First-principles data

Q: What does optB86b-vdW on r2SCAN geometries give for a Ni-on-Nb substitution (NiNb) in niobium trialuminide (I4/mmm, No. 139) (rich limits from the elemental reference phases or the onset of spontaneous vacancy formation, neglecting secondary compound phases) (remark: not checked against measurements)?
A: The solution energy (Nb-rich, Ni from bulk Ni) is 1.31 eV and the solution energy (Al-rich, Ni from bulk Ni) is -0.37 eV.

Task: estimate the r2SCAN+rVV10 result for a loss peak (mostly the O-H stretch of weakly hydrogen-bonded OH bonded to Si; the higher in wavenumber of 2 such) in the infrared difference spectrum (after less before, reacting groups only, field normal to the surface, 20 cm-1 line width) of the step O-H* + SiMe3(OEt) → O-SiMe2(OEt)* + CH4 on α-cristobalite SiO2(101) with 4.9 single silanols per nm² (1.6 nm² cell) (remark: such values missed their lab check in r2SCAN+rVV10; the product may have lower forms).
Answer: harmonic wavenumber 3772 cm-1

Task: estimate the HSE06//r2SCAN+rVV10 result for a single B adatom on monolayer h-BN (remark: the same calculation in r2SCAN+rVV10 missed its lab check on barriers).
Answer: hopping diffusion barrier in the easiest direction 0.322 eV

Q: What does transition-state theory on PBEsol give for Sn_1 on Mo(100) (remark: the same calculation in r2SCAN+rVV10 missed its lab check on barriers; the prefactor is assumed, and may be tenfold off)?
A: The rate per path of exchange with a surface atom (25 °C) is 2.5e-13 s⁻¹, the rate per path of exchange with a surface atom (100 °C) is 2.7e-08 s⁻¹, the rate per path of exchange with a surface atom (250 °C) is 0.014 s⁻¹ and the rate per path of exchange with a surface atom (400 °C) is 22 s⁻¹.

Q: What does r2SCAN give for a Sr-on-Zr substitution next to a N-on-O substitution (SrZr–NO) in monoclinic zirconia (charge state -1, at the O site coordinated by 3 Zr at 2.05–2.16 Å) (remark: such values missed their lab check)?
A: The initial-state O 1s binding-energy shift from the perfect crystal (one atom 3.1 Å from the defect's centre, the lower in value of 2 sorts there) is -0.53 eV, the initial-state O 1s binding-energy shift from the perfect crystal (one atom 3.1 Å from the defect's centre, the higher in value of 2 sorts there) is -0.43 eV, the initial-state O 1s binding-energy shift from the perfect crystal (one atom 3.5 Å from the defect's centre) is -0.27 eV and the initial-state O 1s binding-energy shift from the perfect crystal (mean over 2 atoms 3.9 Å from the defect's centre) is -0.60 eV.

Q: What does HSE06+D3(BJ) give for an O vacancy near the a-Al$_{2}$O$_{3}$/SnO(001) interface (2.8 Å deep in SnO, measured from interface 2, 4-fold coordinated by Sn) (remark: one site in one model; this method missed its lab check)?
A: The isotropic Sn-119 hyperfine coupling of the atom with the most spin (charge state +1) is 204.2 MHz.

Q: What does binary-encounter-Bethe (BEB) theory on G0W0 levels//ωB97X-D3(BJ) give for gaseous MoO2(NH2)(iPr-amd) (name: amido(N,N'-diisopropylacetamidinato)dioxomolybdenum) (remark: not checked against measurements)?
A: The peak total electron-impact ionization cross section is 37.8 Å² and the electron energy at the peak of the ionization cross section is 78 eV.

Task: estimate the HSE06 at r2SCAN's lattice result for a substitutional N dopant next to a substitutional B dopant (NC–BC) in carbon (Fd$\bar{3}$m, No. 227) (charge -1, Cs symmetry, atom: the defect's B, with 1 N and 3 C as neighbours).
Answer: single-atom (Einstein) wavenumber (stiffest axis, with all other atoms held) 1033 cm-1

Task: estimate the r2SCAN result for Si-site Cu at the commensurate B20 CoSi(001)/TiN(111) heterointerface, Ti-terminated on the TiN side (solute coverage 1 atom per 1.15 nm², 6:15 coincidence cell, 0° rotation, TiN strained 1.5% and -2.4%) (remark: not checked against measurements; an idealized interface, with no sites tried inside the TiN; r2SCAN probably overstates its magnetism; the host has moments that may be an artifact; the interface was relaxed in a higher electronic state; the conductor would break within itself first).
Answer: free-surface segregation energy from a substitutional site in bulk CoSi (negative if bound) (solute on the CoSi fracture surface) -0.11 eV

Task: estimate the r2SCAN+rVV10//rev-vdW-DF2 result for the reaction Ir(hfac)(CO)2* + O* → Ir(CF3C(O)CC(CF3)O)(CO)2* + OH* on Ir(111) precovered with 5.0 O per nm² (1.61 nm² cell, hfac: hexafluoroacetylacetonate) (remark: the same calculation in rev-vdW-DF2 missed its lab check on clean surfaces' barriers; the clean surface's cell may differ in width).
Answer: energy of the transition state less that on the clean surface, both relative to the gas 1.02 eV

Task: estimate the r2SCAN result for an O3≡Si• dangling bond near the SiO$_{2}$/Si(110) interface (4.3 Å into the amorphous SiO2 from interface 2, total charge 0, reaction: Si-H + H′2 → Si-H′ + HH′) (remark: one path at one site in one model; the same calculation in HSE06 missed its lab check).
Answer: energy of the initial state relative to the neutral passivated site alone and H2 in the gas 0.20 eV, energy of the transition state relative to the neutral passivated site alone and H2 in the gas 2.62 eV and energy of the final state relative to the neutral passivated site alone and H2 in the gas 0.11 eV

Task: estimate the ωB97M-V/C-PCM//B3LYP-D4 result for Si-N bond breaking by 2 HF (aqueous, Si3N4 cluster model Si(NH$_{2}$)F$_{2}$-NHSiH$_{3}$) (extra explicit H2O: 3, etchant: 1 mol/L, preassociated, mechanism: associative) (remark: this method missed its lab check; the change with temperature is unreliable; probably overstates the barrier, as another protonated group would leave first; rough, as its top isn't a saddle; ωB97M-V's Si-N barriers are far below those from measured etch rates).
Answer: log10 of the Eyring rate per bond in s⁻¹ (80 °C, 1 mol/L of preassociated etchant) 5.7

Q: What does HISS give for interstitial C near the interface of nitrided SiO2 on the polar faces of 4H-SiC (2.2 Å into the amorphous SiO2 from interface 2, the C face, (000-1), of 4H-SiC against nitrided SiO2, bonded to 1 O + 1 Si at charge +2, bonded to 1 O + 2 Si at charge -2) (remark: one site in one model; a metastable level in HSE06; includes a wider rearrangement of the stack; its rebonding leaves an atom further out short of a bond; the defect moves or rebonds away from this site; not converged with the cell's size; the same calculation in HSE06 missed its lab check)?
A: The transition level above valence band of 4H-SiC (0/-1) is 3.65 eV and the transition level above valence band of 4H-SiC (-1/-2) is 3.62 eV.

Q: What does ωB97M-V/SMD//B3LYP-D4 with no outer waters give for [ReO$_{3}$(C$_{6}$H$_{5}$O$_{2}$)(H$_{2}$O)](aq) (distorted octahedral, singlet, ligand bound by 1 phenolic O and 1 phenolic OH, protonated at coordinated phenolic O; ligand, in any protonation state: catecholate)?
A: The intrinsic atomic orbital charge on Re is 2.19 e, the intrinsic atomic orbital charge on the catecholate ligand is -0.35 e, the mean intrinsic atomic orbital charge per oxo ligand is -0.66 e, the intrinsic atomic orbital charge on the water ligand is 0.14 e and the intrinsic atomic orbital charge on the most positive H is 0.451 e.

Q: What does HSE06 on r2SCAN geometries give for a Zn atom (bonded to 3 O and 1 H; to 5 O without the defect; 1.82 Å from the defect) at an O vacancy with one H 2.2 Å away (charge -1; as H on metal; the missing O was bonded to 1 In, 1 Ga and 2 Zn; the metals nearest to the vacant site are Zn at 1.4 Å, Ga at 1.5 Å, Zn at 2.0 Å, In at 2.4 Å and Zn at 3.4 Å) in a-InGaZnO (In:Ga:Zn = 4:2:3) (remark: such values missed their lab check; a learned potential made the glass; it may ionize in a larger cell; metals trap two of the electrons, and in HSE06 such forms are almost never as stable as charge +1; the sign means little, as η is near 1)?
A: The quadrupole coupling C_Q of ⁶⁷Zn is 15.4 MHz.

Task: estimate the one-shot HSE06 on r2SCAN+rVV10 orbitals and geometries result for a free-standing (110) film of 6 cation layers cut from rutile (P42/mnm) GeO2 (2×1 cell, bare, doped with 2 Sc for Ge and 1 O vacancy per 36 Å² cell, dopants in the outermost cation layer) (remark: not checked against measurements).
Answer: solution energy (taking up bixbyite Sc2O3 and giving off rutile GeO2) 0.113 eV per Sc

Task: estimate the optB86b-vdW on r2SCAN geometries result for vacancy-mediated migration of Ru in palladium silicide (P$\bar{6}$2m, No. 189) (Pd-substitutional, in a pair with V_Pd, rich limits at Δμ$_{i}$ = 0 or zero vacancy formation energy, whichever is reached first, without other compounds) (remark: the same calculation in r2SCAN missed its lab check; diffusion in real samples may be far faster).
Answer: activation energy of diffusion with equilibrium vacancies (Pd-rich) 2.92 eV and activation energy of diffusion with equilibrium vacancies (Si-rich) 1.91 eV

Q: What does ωB97M-V/C-PCM//B3LYP-D4 give for the aqueous cleavage of the Si-N bond of Si(NHSiH3)(NH2)2-NHSiH3 (a cluster model of silicon nitride) by two HF (3 further explicit waters, etchant at 1 mol/L, its parts already together, associative path) (remark: this method missed its lab check; the change with temperature is unreliable; probably overstates the barrier, as another protonated group would leave first; ωB97M-V's Si-N barriers are far below those from measured etch rates)?
A: The log10 of the Eyring rate per bond in s⁻¹ (80 °C, 1 mol/L of preassociated etchant) is 6.2.

Task: estimate the r2SCAN result for an O atom (bonded to 4 Zn; 3.90 Å from the defect) at interstitial H (charge -1; as H on metal; nearest metals Zn at 1.6 Å, Zn at 1.9 Å, Zn at 2.1 Å, Zn at 3.0 Å and Zn at 3.1 Å) in amorphous In-Zn-O with In:Zn = 1:5 (remark: such values missed their lab check; a learned potential made the glass; usually not the lowest form at this charge).
Answer: quadrupole coupling C_Q of ¹⁷O 1.47 MHz and field-gradient asymmetry η 0.25

Q: What does r2SCAN+rVV10 on rescaled r2SCAN geometries give for Br$_{\mathrm{i}}$ diffusion in molybdenum mononitride (Pnma, No. 62) (at the energy minimum Br displaces one N atom and sits on its lattice site) (remark: not checked against measurements; the small cell strains the interstitial, raising its energy; the small cell strains the saddle, raising its energy; one hop wasn't confirmed by a DFT saddle, so a barrier may be higher; a lower path may have been missed)?
A: The migration barrier for diffusion in three dimensions (without zero-point energy) is 5.06 eV and the migration barrier for diffusion in three dimensions (with zero-point energy from r2SCAN) is 5.05 eV.

Task: estimate the HSE06 ΔSCF on r2SCAN+rVV10 geometries result for a C atom (bonded to H, 2 C and Mg; C-C 1.42 Å, C-Mg 2.33 Å; one of 5 alike) of intact adsorbed MgCp2 on bare Ge(100), with buckled dimers (p(2×2)) (coverage 0.78 per nm²) (remark: not checked against measurements; partly dissociated, with a bond stretched by over 18%).
Answer: core-level C 1s binding-energy shift (relative to C bonded to H, 2 C and Mg in gaseous MgCp2) -0.75 eV

Task: estimate the PBEsol ΔSCF on r2SCAN geometries result for a H interstitial defect next to a Si-on-As substitution (H$_{\mathrm{i}}$–Si$_{\mathrm{As}}$) in cubic boron arsenide (charge 0, atom: B with 1 Si at 2.00 Å and 3 As at 2.06 to 2.08 Å, 2.0 Å from the defect) (remark: such values missed their lab check, which had only other elements; one k-point can split like atoms by about 0.3 eV).
Answer: core-level B 1s binding-energy shift (relative to the perfect crystal) -0.51 eV

Q: What does binary-encounter-Bethe (BEB) theory on Hartree-Fock orbitals with an ωB97M-V threshold give for gaseous GaBrI (name: bromoiodogallium) (remark: this method missed its lab check)?
A: The peak total electron-impact ionization cross section is 12.1 Å².

Q: What does LAK on r2SCAN geometries give for an O atom (bonded to 3 In and 1 Zn; 3.22 Å from the defect) at interstitial H (charge -1; as a hydroxyl; nearest metals Zn at 2.5 Å, In at 2.6 Å, In at 2.8 Å, In at 2.9 Å and In at 3.3 Å) in amorphous In-Ga-Zn oxide (In:Ga:Zn = 10:1:1) (remark: such values missed their lab check; a learned potential made the glass; it may ionize in a larger cell; metals trap two of the electrons, and in HSE06 such forms are almost never as stable as charge +1; the sign means little, as η is near 1)?
A: The quadrupole coupling C_Q of ¹⁷O is -2.33 MHz.

Q: What does r2SCAN+rVV10 give for the reaction Cu(N2H4)* + Cl* → Cu vacancy + CuCl(N2H4)(g) at a top Cu atom (originally bonded to 3 Cl) on CuCl(110) surface (1.60 nm² supercell) (remark: not checked against measurements; the whole slab distorted, so it may not be the real surface)?
A: The desorption energy of the etch product is 2.04 eV.

Q: What does binary-encounter-Bethe (BEB) theory on G0W0 levels//ωB97X-D3(BJ) give for gaseous AlMe(OEt) (name: ethoxo(methyl)aluminium) (remark: not checked against measurements)?
A: The total electron-impact ionization cross section at 50 eV is 13.8 Å², the total electron-impact ionization cross section at 70 eV is 14.4 Å², the total electron-impact ionization cross section at 100 eV is 13.8 Å², the total electron-impact ionization cross section at 200 eV is 10.8 Å², the total electron-impact ionization cross section at 500 eV is 6.28 Å² and the total electron-impact ionization cross section at 1000 eV is 3.79 Å².

Q: What does RPBE//rev-vdW-DF2 give for the elementary step Al(CH$_{3}$)$_{2}$Cl* → Al(CH$_{3}$)Cl* + CH$_{3}$* over the Al termination of Al$_{3}$Ti(110) covered by an additional 17.1 Al atoms per nm² (supercell area of 1.4 nm²) (remark: the barrier may be too high, as the path starts above the reactants' lowest state)?
A: The activation barrier from the adsorbed reactant is 0.39 eV and the energy of the transition state relative to the gas-phase reactant is 0.19 eV.

Task: estimate the r2SCAN result for interstitial O in amorphous In-Ga-Zn oxide (In:Ga:Zn = 2:3:1) (at a site where it rests at charge 0 as a peroxide ion, with O bonded to Ga at 2.09 Å, In at 2.26 Å, In at 2.42 Å, and O bonded to In at 2.18 Å, In at 2.28 Å, Fermi level at the conduction band minimum, against ½O2) (remark: a learned potential made the glass; not checked against measurements, and a related check on crystals missed; one site in one model; includes a lasting rearrangement of the glass).
Answer: formation energy (charge -2) -1.36 eV

Q: What does r2SCAN give for a Ge-on-Al substitution next to a Cl-on-O substitution (GeAl–ClO) in α-alumina (lowest-energy configuration for each charge state) (remark: not checked against measurements)?
A: The relaxation volume (charge -2, Fermi level at the valence band top) is 30.8 Å³, the relaxation volume (charge -2, Fermi level at the conduction band bottom) is 14.9 Å³, the slope of the formation energy with tensile biaxial strain in the (001) plane (charge -2, Fermi level at the valence band top) is -999 meV/%, the slope of the formation energy with tensile strain under uniaxial stress along [100] (charge -2, Fermi level at the valence band top, minimum over orientations) is -388 meV/% and the slope of the formation energy with tensile strain under uniaxial stress along [100] (charge -2, Fermi level at the valence band top, maximum over orientations) is -304 meV/%.

Task: estimate the HSE06 ΔSCF on r2SCAN+rVV10 geometries result for an N atom (in C8H25N4Sn; bonded to 2 C and Sn, and to Hf of the surface) of reacted Sn(NMe2)4 (turned into C8H25N4Sn (with H from the slab, on Hf and O)) on hydroxylated monoclinic HfO$_{2}$(001) surface (7.6 bridging OH/nm²) (adsorbate coverage of 0.95 per nm²) (remark: not checked against measurements; other products may be lower).
Answer: core-level N 1s binding-energy shift (relative to N bonded to 2 C and Sn in gaseous Sn(NMe2)4) -0.05 eV

Q: What does r2SCAN on r2SCAN+rVV10 geometries give for a C atom (in C5H7CuO2; bonded to 3 H and C; one of 2 alike) of the adsorbed product of the step Cu(acac)2 → Cu(acac)* + acac* on clean Al(111) (adsorbate coverage of 0.91 per nm²) (remark: the product may have lower forms)?
A: The Bader charge of C (ground state) is -0.01 e, the Bader charge of C (with the core hole, counting its charge) is -1.15 e and the adsorbate's gain of Bader electrons with the core hole (which overstates the charge transfer) is 0.69.

Q: What does PBEsol on HSE06 geometries give for a Sb-on-Hf substitution (SbHf) in zircon-type hafnium silicate (charge -2, spin 1/2, about D2d symmetry, nucleus: O with 1 Si at 1.65 Å and 2 Hf at 2.08 to 2.21 Å, 4.31 Å from the atom with the most spin, mean of 4 alike) (remark: this charge is never the stable one)?
A: The isotropic ¹⁷O hyperfine coupling a is -4.45 MHz, the axial ¹⁷O hyperfine coupling b (A∥ = a + 2b) is -0.40 MHz, the quadrupole coupling eQVzz/h of ¹⁷O is 2.73 MHz and the net spin on the atom (in its Voronoi cell) is 0.003 electrons.